DFT results

1. Ta4Pt5Zn (P4/mmm), (101) surface, 8.3 Å film: r2SCAN+SOC (remark: doubtful: it includes the strain energy of another functional's geometry) surface formation energy 2.6 J/m^2
2. NiAu5In4 (C2/m), (010) surface, 8.0 Å film: r2SCAN surface formation energy 0.8 J/m^2
3. Nb3W2Mo4 (P-3m1), (10-10) face, film thickness 11.7 Å: r2SCAN+SOC (remark: doubtful: it includes the strain energy of another functional's geometry) surface formation energy 3.3 J/m^2
4. CaYIr (F-43m), (1 1 0) face, film thickness 7.1 Å: PBEsol surface formation energy 1.0 J/m^2
5. Hf2TiGa2 (P4/mbm), (100) surface, 6.9 Å film: PBEsol surface formation energy 2.4 J/m^2
6. RuIr2NiAl4 (P4mm), (1 1 0) face, film thickness 10.5 Å: HSE06 (remark: doubtful: it includes the strain energy of another functional's geometry) surface formation energy 2.3 J/m^2
7. BaAuO2 (R-3m), (11-20) face, film thickness 6.3 Å: BEEF-vdW (remark: doubtful: it includes the strain energy of another functional's geometry) surface formation energy 0.4 J/m^2
8. Ag7Al3 (Pmm2), (1 1 0) face, film thickness 7.1 Å: PBEsol surface formation energy 0.9 J/m^2
9. Ru5Co2 (R-3m), (11-20) face, film thickness 6.6 Å: PET-OMat-S (machine-learned potential) surface formation energy 2.5 J/m^2
10. HfZrAg (P4/nmm), (1 0 0) face, film thickness 7.7 Å: r2SCAN surface formation energy 1.7 J/m^2
11. Mg8La (I4/mmm), (110) surface, 20.3 Å film: PBEsol surface formation energy 0.8 J/m^2
12. Rh2Si (Pnma), (1 0 0) face, film thickness 10.7 Å: PBEsol surface formation energy 2.6 J/m^2
13. Be2HgZnSe4 (Cm), (0 1 0) face, film thickness 3.9 Å: HSE06 surface formation energy 0.2 J/m^2
14. Sr2CdAs2 (Cmc2_1), (1 0 0) face, film thickness 4.4 Å: r2SCAN surface formation energy 0.8 J/m^2
15. Mg3SSe2 (Cc), (0 1 0) face, film thickness 6.2 Å: r2SCAN+rVV10 (remark: doubtful: it includes the strain energy of another functional's geometry) surface formation energy 0.7 J/m^2
16. FrNa2AsS4 (I-42m), (100) surface, 7.2 Å film: PET-MAD-S 1.6 (machine-learned potential) surface formation energy 0.3 J/m^2
17. MgNi2In (P6_3/mmc), (10-10) face, film thickness 11.1 Å: r2SCAN surface formation energy 1.8 J/m^2
18. YNiIn (P-62m), (10-10) face, film thickness 6.4 Å: HSE06 (remark: doubtful: it includes the strain energy of another functional's geometry) surface formation energy 1.5 J/m^2
19. MgVRu2 (P4/mmm), (1 1 0) face, film thickness 4.2 Å: HSE06 (remark: doubtful: it includes the strain energy of another functional's geometry) surface formation energy 2.4 J/m^2
20. MgSc3Fe2 (P4/mmm), (1 1 0) face, film thickness 6.6 Å: HSE06 (remark: doubtful: it includes the strain energy of another functional's geometry) surface formation energy 0.7 J/m^2
21. Y3Ag2In (P4/mmm), (1 1 0) face, film thickness 7.6 Å: r2SCAN surface formation energy 1.1 J/m^2
22. Ga5AlP4As2 (Cm), (0 1 0) face, film thickness 17.5 Å: HISS+SOC (remark: doubtful: it includes the strain energy of another functional's geometry) surface formation energy 0.8 J/m^2
23. Pb4S3Se (Pmmn), (1 0 0) face, film thickness 4.2 Å: r2SCAN surface formation energy 0.2 J/m^2
24. Fe7Si (I4/mmm), (1 0 0) face, film thickness 3.9 Å: HSE06 (remark: doubtful: it includes the strain energy of another functional's geometry) surface formation energy 2.0 J/m^2
25. Zn2ZrGe2 (Cmcm), (1 1 0) face, film thickness 11.2 Å: PET-OMAD-S (machine-learned potential) surface formation energy 1.5 J/m^2
26. Y2Pt2In (P4/mbm), (1 0 0) face, film thickness 15.4 Å: PBEsol surface formation energy 1.5 J/m^2
27. FeNi5 (P4/mmm), (110) surface, 3.5 Å film: LDA (remark: doubtful: it includes the strain energy of another functional's geometry) surface formation energy 3.1 J/m^2
28. ScFe4P2 (P42/mnm), (001) surface, 7.0 Å film: r2SCAN (remark: doubtful) surface formation energy 1.8 J/m^2
29. Nb5In2 (C2/m), (100) surface, 14.9 Å film: LDA (remark: doubtful: it includes the strain energy of another functional's geometry) surface formation energy 2.2 J/m^2
30. Nb3As2P (Imm2), (0 1 0) face, film thickness 15.2 Å: MACE-MPA-0 (machine-learned potential) surface formation energy 2.3 J/m^2
31. AgCu3Au4Sn4 (C2/m), (0 1 0) face, film thickness 19.6 Å: PBEsol surface formation energy 0.9 J/m^2
32. YGe (Pnma), (1 0 0) face, film thickness 15.8 Å: SevenNet-l3i5 (machine-learned potential) surface formation energy 1.1 J/m^2